First-principles data

We ran r2SCAN on TmVO4 (thulium vanadate) (I41/a, No. 88) and found that its VB1–VB2 splitting is 0.00 eV.
We ran HSE06 on Sr2MnGaSe5 (Cmc21) and found that its theoretical energy band gap is 0.00 eV.
We ran r2SCAN on intermetallic CaPdPtAl2 (P4/nmm, No. 129) and found that its average QTAIM charge of Ca is 1.45 e, its average QTAIM charge of Pd is -1.69 e, its average QTAIM charge of Pt is -3.27 e and its average QTAIM charge of Al is 1.76 e.
We ran r2SCAN on SrMg2(PO4)2 (P-3) and found that its elastic constant C11 is 126 GPa, its elastic constant C12 is 61.1 GPa, its elastic constant C13 is 59.8 GPa, its elastic constant C33 is 119 GPa, its elastic constant C44 is 26.3 GPa and its elastic constant C14 is 6.6 GPa.
We ran r2SCAN on Sr5B4TeO14 (P4/mnc, No. 128) and found that its per-atom electron population of the occupied O(2p) states is 5.1 and its occupied O 2p band centre relative to the VBM is -2.49 eV.
We ran r2SCAN on intermetallic Gd3Au4Al2 (C2/m, No. 12) and found that its Vzz(Al) is 2.96 ×10²¹ V/m², its asymmetry parameter η of the Al EFG tensor is 0.45, its Al quadrupolar coupling constant CQ (absolute value) is 10.5 MHz and its highest Al NQR frequency is 3.03 MHz.
When Mn4GaGe3 (R3) is calculated with r2SCAN, the shortest Mn–Ge bond length is 2.49 Å and the shortest Mn–Ga bond length is 2.55 Å.
We ran r2SCAN on intermetallic Y3Pd3Zn (Cmcm, No. 63) and found that its average QTAIM charge of Y is 1.65 e, its average QTAIM charge of Pd is -1.59 e and its average QTAIM charge of Zn is -0.19 e.